DFT results

RbSrCaO6I (R3); SevenNet-l3i5 (machine-learned potential); polycrystalline shear wave velocity 2.626 km s⁻¹; Debye temperature from elastic wave velocities 340.1 K
Pd4Ni (I4/mmm); r2SCAN; polycrystalline shear wave velocity 2.382 km s⁻¹; Debye temperature from elastic wave velocities 329.4 K
GaBiO4 (Cmmm); HISS; polycrystalline shear wave velocity 3.430 km s⁻¹; Debye temperature from elastic wave velocities 507.8 K
Cu5NiSn3Sb3 (R3); PET-OMat-S (machine-learned potential); polycrystalline shear wave velocity 1.845 km s⁻¹; Debye temperature from elastic wave velocities 230.8 K
Cd3ZnS3Te (Pm); PBEsol; polycrystalline shear wave velocity 1.905 km s⁻¹; Debye temperature from elastic wave velocities 217.1 K
BaGa2O4 (P2_1); HSE06; polycrystalline shear wave velocity 2.674 km s⁻¹; Debye temperature from elastic wave velocities 353.8 K
SrMnAs (P4/nmm); HSE06+D3(BJ) (remark: not the ground state; doubtful: it relaxed to a cell whose proportions differ from the given one's by over 8%); polycrystalline shear wave velocity 2.701 km s⁻¹; Debye temperature from elastic wave velocities 312.8 K
Hf8CoRhZn2 (I4/mmm); MACE-MPA-0 (machine-learned potential); polycrystalline shear wave velocity 1.969 km s⁻¹; Debye temperature from elastic wave velocities 246.4 K
Y3AgAu2Cu3In3 (Imm2); PET-MAD-S 1.6 (machine-learned potential); polycrystalline shear wave velocity 1.588 km s⁻¹; Debye temperature from elastic wave velocities 197.1 K
ScVO4 (P2/c); PBEsol; polycrystalline shear wave velocity 3.721 km s⁻¹; Debye temperature from elastic wave velocities 575.7 K
Nb3Co4Zn (R-3m); PBEsol; polycrystalline shear wave velocity 2.061 km s⁻¹; Debye temperature from elastic wave velocities 293.1 K
NaAg3Br3I (P4/mmm); PBEsol; polycrystalline shear wave velocity 1.391 km s⁻¹; Debye temperature from elastic wave velocities 160.6 K
MgZn2AsClI2 (Pm); PBEsol; polycrystalline shear wave velocity 1.634 km s⁻¹; Debye temperature from elastic wave velocities 176.4 K
IrCu3 (Pmmm); AM05; polycrystalline shear wave velocity 2.221 km s⁻¹; Debye temperature from elastic wave velocities 323.5 K
CaCu2Si2 (Fmmm); PBEsol; polycrystalline shear wave velocity 3.546 km s⁻¹; Debye temperature from elastic wave velocities 467.6 K
Ba6MgZnO8 (R32); MACE-MPA-0 (machine-learned potential); polycrystalline shear wave velocity 2.386 km s⁻¹; Debye temperature from elastic wave velocities 294.5 K